DFT results

When Ca$_{3}$Hf$_{3}$Al$_{2}$C$_{2}$ (calcium hafnium aluminum carbide) (P$\bar{4}$m2) (under uniaxial strain of +0.5% in the [110] direction) is calculated with DFT-PBE, the lattice parameter a is 4.667 Å, the unit-cell edge length c is 9.468 Å, the crystallographic density D$_{x}$ is 5.909 g/cm3, the nearest-neighbor distance averaged over all atoms is 2.496 Å, the minimum distance from C to its nearest neighbors is 2.176 Å and the maximum first-shell C–neighbour separation r$_{max}$ is 2.558 Å.

We ran PBE+D3(BJ) on NbReS$_{2}$Se$_{2}$ (R3m) ((0001) in-plane biaxial strain of +1%) and found that its lattice parameter a is 3.351 Å, its unit-cell edge length c is 34.94 Å, its crystallographic density D$_{x}$ is 7.347 g/cm3, its nearest-neighbor distance averaged over all atoms is 2.473 Å, its minimum distance from S to its nearest neighbors is 2.400 Å and its maximum first-shell S–neighbour separation r$_{max}$ is 2.463 Å.

When TiSnS$_{3}$Te (P3m1) ((0001) in-plane biaxial strain of +0.5%) is calculated with PBE+D3(BJ), the lattice parameter a is 3.624 Å, the unit-cell edge length c is 11.92 Å, the crystallographic density D$_{x}$ is 4.779 g/cm3, the nearest-neighbor distance averaged over all atoms is 2.554 Å, the minimum distance from Sn to its nearest neighbors is 2.570 Å and the maximum first-shell Sn–neighbour separation r$_{max}$ is 2.574 Å.

When HfSnS$_{2}$Te$_{2}$ (P3m1) ((0001) in-plane biaxial strain of +0.5%) is calculated with PBE+D3(BJ), the lattice parameter a is 3.812 Å, the unit-cell edge length c is 12.63 Å, the crystallographic density D$_{x}$ is 6.441 g/cm3, the nearest-neighbor distance averaged over all atoms is 2.694 Å, the minimum distance from Hf to its nearest neighbors is 2.543 Å and the maximum first-shell Hf–neighbour separation r$_{max}$ is 2.543 Å.

When the Ir-Cu compound IrCu$_{5}$ (R$\bar{3}$m) (3 GPa) is calculated with DFT-PBEsol, the lattice parameter a is 4.275 Å, the unit-cell edge length c is 14.45 Å, the crystallographic density D$_{x}$ is 11.10 g/cm3, the nearest-neighbor distance averaged over all atoms is 2.366 Å, the minimum distance from Cu to its nearest neighbors is 2.329 Å and the maximum first-shell Cu–neighbour separation r$_{max}$ is 2.529 Å.

We ran DFT-PBEsol on Ag$_{6}$SnSb (silver tin antimonide) (Pmm2) ((001) in-plane biaxial strain of +2%) and found that its lattice parameter a is 4.844 Å, its b lattice parameter is 6.078 Å, its unit-cell edge length c is 5.078 Å, its crystallographic density D$_{x}$ is 9.860 g/cm3, its nearest-neighbor distance averaged over all atoms is 2.911 Å and its minimum distance from Ag to its nearest neighbors is 2.899 Å.

When the Ru-Rh-Al compound RuRhAl$_{2}$ (P4/mmm) (under uniaxial strain of -2% in the [110] direction) is calculated with DFT-PBE, the lattice parameter a is 2.979 Å, the unit-cell edge length c is 6.039 Å, the crystallographic density D$_{x}$ is 7.998 g/cm3, the nearest-neighbor distance averaged over all atoms is 2.560 Å, the minimum distance from Rh to its nearest neighbors is 2.591 Å and the maximum first-shell Rh–neighbour separation r$_{max}$ is 2.633 Å.

When ScInGa2O6 (R3) (R3 order with 75% unlike pairs) is calculated with DFT-PBEsol, the lattice parameter a is 5.218 Å, the unit-cell edge length c is 13.92 Å, the crystallographic density D$_{x}$ is 6.000 g/cm3 and the nearest-neighbor distance averaged over all atoms is 2.005 Å.